First-principles data

Q: What does DFT (r2SCAN) give for monoclinic InMoO4F (space group C2/m) (pressure: 1.5 GPa)?
A: The atomic volume is 16 Å³/atom.